DFT results

## monoclinic ZrO2 (P21/c), interstitial H next to interstitial H, charge +1, spin 1/2, about C1 symmetry, nucleus: Zr with 7 O at 2.04 to 2.32 Å, 4.0 Å from the atom with the most spin
PBEsol on HSE06 geometries results
remark: not checked against measurements; this charge is never the stable one
quadrupole coupling eQVzz/h of ⁹¹Zr: -28.0 MHz